Computed values

| compound | system | method | minimum direct CB1–CB2 splitting near the conduction band bottom (HSE06, SOC neglected, up to 5 eV) [eV] |
|---|---|---|---|
| orthorhombic lanthanum tantalate | carriers: electrons | HSE06 | 0.00 |